Computed values

Within G₀W₀@r2SCAN + r2SCAN relaxation energies, interstitial Au in CuAu-I Ga₀.₅Al₀.₅As (chemically ordered alloy) (remark: a lower state may be missing; spin-orbit coupling matters here, and is left out; less sure for a partly filled d or f shell; not converged with the cell's size; not checked against measurements) is found to have a transition level above valence band (+1/-1) of 1.39 eV.

Within DD-r2SCAN, Pd on the Al site in sapphire (aluminium oxide) (total magnetic moment 1 μB for q = -2 and 0 μB for q = -3) is found to have a transition level above valence band (-2/-3) of 7.98 eV and a transition level below conduction band (-2/-3) of 2.17 eV.

Within HSE06, a single O-for-Cl substitution in a free-standing monolayer of beta-ZrNCl (remark: one charge is never the lowest in HSE06 (negative U); such values missed their lab check) is found to have a transition level above valence band (+1/0) of 1.34 eV, a transition level below conduction band (+1/0) of 1.55 eV, a transition level relative to the vacuum level (+1/0) of -6.09 eV, a transition level above valence band (0/-1) of 0.39 eV, a transition level below conduction band (0/-1) of 2.50 eV and a transition level relative to the vacuum level (0/-1) of -7.04 eV.

Within r2SCAN, the complex formed by a Te substitutional and a Si vacancy in diamond cubic silicon (Fd3̄m) (total magnetic moment 1 μB for q = +1 and 2 μB for q = 0) (remark: the spin is unsure; this method missed its lab check) is found to have a transition level above valence band (+1/0) of 0.27 eV and a transition level below conduction band (+1/0) of 0.50 eV.

Gd on the C site in 4H-silicon carbide (P6₃mc) (substitutional site 2a, coordination number 4 with Si ligands, mean bond length at the site 1.89 Å) was studied in DD-RSH-CAM (remark: this method missed its lab check; 4f levels left out), where its transition level above valence band (+1/-1) equals 2.66 eV and its transition level below conduction band (+1/-1) equals 0.68 eV.

Within r2SCAN+rVV10 on r2SCAN geometries, an interstitial Al atom in amorphous hydrogenated silicon carbonitride, a-SiCN:H, containing 21 at.% H (averaged over cells with only the lowest-energy site of each counted) (remark: not checked against measurements; the glass is a bond-switching model; the guest binds to a flaw of the glass in some cells) is found to have a transition level above valence band (+3/+1) of 0.08 eV.

Within r2SCAN with HSE06 band edges, interstitial Pd in hexagonal La2O3 (P-3m1) (remark: a lower state may be missing; less sure for a partly filled d or f shell; r2SCAN misplaces the host's 4f levels; an unsure finite-size correction; a charge may not be stable; the host's gap may be too narrow) is found to have a transition level above valence band (+4/+3) of 1.13 eV and a transition level below conduction band (+4/+3) of 4.15 eV.

Within HSE06 + a hydrogenic model with r2SCAN's band mass, interstitial Li in alpha-stannous oxide (remark: an unsure finite-size correction; a lower state may be missing; this method missed its lab check) is found to have a transition level above valence band (+1/0) of 0.33 eV and a transition level below conduction band (+1/0) of 0.01 eV.

Within r2SCAN with HSE06 band edges, B on the Y site in yttrium aluminum garnet (Y₃Al₅O₁₂) (remark: the carriers may be the host's own; a charge may not be stable; the host's gap may be too narrow) is found to have a transition level above valence band (0/-1) of 5.89 eV, a transition level below conduction band (0/-1) of 0.36 eV, a transition level above valence band (-1/-2) of 5.91 eV and a transition level below conduction band (-1/-2) of 0.34 eV.

Within r2SCAN, the complex formed by F on the O site and N on the O site in periclase (magnesia) (minimum-energy configuration at every charge state) (remark: not checked against measurements) is found to have a transition level above valence band (+1/0) of 1.31 eV, a pressure coefficient of the transition level's height above the valence band (+1/0) of 1 meV/GPa and a pressure coefficient of the transition level's depth below the conduction band (+1/0) of 60 meV/GPa.

Within HSE06, Al on Si's site in Si2N2O (Cmc21) (net spin 1 μB at charge 0 and 0 μB at charge -1) is found to have a transition level above valence band (0/-1) of 0.76 eV and a transition level below conduction band (0/-1) of 5.83 eV.

S vacancy in freestanding monolayer 1T-HfS₂ was studied in HSE06 (remark: a shallow level, mostly set by the cell's size; depends on the cell's size; such values missed their lab check), where its transition level above valence band (+2/+1) equals 1.54 eV, its transition level below conduction band (+2/+1) equals 0.64 eV, its transition level relative to the vacuum level (+2/+1) equals -5.51 eV, its transition level above valence band (+1/0) equals 1.91 eV, its transition level below conduction band (+1/0) equals 0.27 eV and its transition level relative to the vacuum level (+1/0) equals -5.15 eV.

Within HSE06, the N_O defect in melt-quenched amorphous InGaZnO₄ (quench rate: 3 K/ps) (at an O site with original bond lengths of 1.84 and 1.86 Å (Ga–O) and 2.20 Å (In–O)) (remark: a learned potential made the glass; not checked against measurements, and a related check on crystals missed; one site in one model; includes a lasting rearrangement of the glass) is found to have a transition level above valence band (+1/-1) of 1.48 eV.

Within HSE06, interstitial Ru in α-aluminum trifluoride (remark: a lower state may be missing; less sure for a partly filled d or f shell; the carriers may be the host's own; a charge may not be stable; the host's gap may be too narrow; the guest may have taken a host atom's site; this method missed its lab check) is found to have a transition level above valence band (+4/+3) of 0.73 eV and a transition level below conduction band (+4/+3) of 9.81 eV.

Interstitial Fe in baddeleyite (zirconium oxide) was studied in r2SCAN with HSE06 band edges (remark: a lower state may be missing; less sure for a partly filled d or f shell; the host's gap may be too narrow), where its transition level above valence band (0/-1) equals 4.42 eV and its transition level below conduction band (0/-1) equals 0.78 eV.

Co substituting for Mo in free-standing monolayer 2H-MoTe₂ was studied in dielectric-dependent range-separated hybrid r2SCAN (remark: such values missed their lab check), where its transition level above valence band (+2/+1) equals -0.19 eV, its transition level below conduction band (+2/+1) equals 2.09 eV, its transition level relative to the vacuum level (+2/+1) equals -5.59 eV, its transition level above valence band (+1/0) equals 0.51 eV, its transition level below conduction band (+1/0) equals 1.39 eV and its transition level relative to the vacuum level (+1/0) equals -4.89 eV.